DFT results

| compound | symmetry | functional | result |
|---|---|---|---|
| tetragonal Au4PtMg2 | I4/mmm | r2SCAN | average Bader charge of Mg 1.63 e; average Bader charge of Pt -0.84 e; average Bader charge of Au -0.60 e |
| orthorhombic Nb2Ti3Ge4 | Pnma | r2SCAN | average Bader charge of Ti 1.21 e; average Bader charge of Nb 0.91 e; average Bader charge of Ge -1.36 e |
| VSbF5 | C2/c | r2SCAN+U | average Bader charge of V 1.65 e; average Bader charge of Sb 2.27 e; average Bader charge of F -0.78 e |
| rhombohedral Zn15Co2Y2 | R-3m | r2SCAN | average Bader charge of Y 1.65 e; average Bader charge of Co -0.18 e; average Bader charge of Zn -0.20 e |
| cubic In2FeS4 | Fd-3m | r2SCAN | average Bader charge of Fe 1.13 e; average Bader charge of In 1.45 e; average Bader charge of S -1.01 e |
| tetragonal Al5Mn2Hf | I4/mmm | r2SCAN | average Bader charge of Hf 0.68 e; average Bader charge of Mn -0.71 e; average Bader charge of Al 0.15 e |
| hexagonal SnIrZr | P-62m | r2SCAN | average Bader charge of Zr 1.71 e; average Bader charge of Ir -1.89 e; average Bader charge of Sn 0.18 e |
| orthorhombic HfAg2S3 | Cmce | r2SCAN | average Bader charge of Ag 0.45 e; average Bader charge of Hf 2.25 e; average Bader charge of S -1.05 e |
| tetragonal Bi3Pd4 | I4/mmm | r2SCAN | average Bader charge of Pd -0.33 e; average Bader charge of Bi 0.44 e |
| Bi2Te3 | R-3c | r2SCAN+rVV10 | average Bader charge of Bi 0.85 e; average Bader charge of Te -0.57 e |
| monoclinic K3TeF7 | Cm | r2SCAN | average Bader charge of K 0.90 e; average Bader charge of Te 2.75 e; average Bader charge of F -0.78 e |
| BeCN2 | Cm | r2SCAN+rVV10 | average Bader charge of Be 1.71 e; average Bader charge of C 1.53 e; average Bader charge of N -1.62 e |
| tetragonal AgPt2Y | P4/mmm | r2SCAN | average Bader charge of Y 1.80 e; average Bader charge of Pt -0.87 e; average Bader charge of Ag -0.06 e |
| rhombohedral C9H27Si3Sn | R32 | r2SCAN+rVV10 | average Bader charge of Sn -0.03 e; average Bader charge of Si 2.18 e; average Bader charge of C -0.77 e; average Bader charge of H 0.01 e |
| tetragonal Rh4MgLa2Ge3 | P-4m2 | r2SCAN | average Bader charge of La 1.57 e; average Bader charge of Mg 1.53 e; average Bader charge of Rh -1.05 e; average Bader charge of Ge -0.16 e |
| YbRhIn5 | P4/mmm | r2SCAN | average Bader charge of Yb 1.27 e; average Bader charge of Rh -1.00 e; average Bader charge of In -0.05 e |
| monoclinic NaRb2SbCl6 | P21/c | r2SCAN+rVV10 | average Bader charge of Rb 0.88 e; average Bader charge of Na 0.88 e; average Bader charge of Sb 1.71 e; average Bader charge of Cl -0.72 e |
| cubic CrMg2H6 | Fm-3m | r2SCAN | average Bader charge of Mg 1.68 e; average Bader charge of Cr 0.73 e; average Bader charge of H -0.68 e |
| BaInSi | Imma | r2SCAN | average Bader charge of Ba 1.15 e; average Bader charge of In -0.38 e; average Bader charge of Si -0.77 e |
| Fe3Si | Immm | r2SCAN | average Bader charge of Fe 0.08 e; average Bader charge of Si -0.23 e |
| monoclinic N2S3O2 | C2/c | r2SCAN+rVV10 | average Bader charge of N -1.51 e; average Bader charge of S 1.85 e; average Bader charge of O -1.27 e |
| Y3Rh8Pt | R-3m | r2SCAN | average Bader charge of Y 1.76 e; average Bader charge of Rh -0.52 e; average Bader charge of Pt -1.11 e |
| Zr3RhPt2ZnAl2 | Amm2 | r2SCAN | average Bader charge of Zr 1.72 e; average Bader charge of Rh -2.76 e; average Bader charge of Pt -2.65 e; average Bader charge of Zn -0.12 e; average Bader charge of Al 1.52 e |
| TiVW | Imma | r2SCAN | average Bader charge of Ti 1.29 e; average Bader charge of V 0.19 e; average Bader charge of W -1.47 e |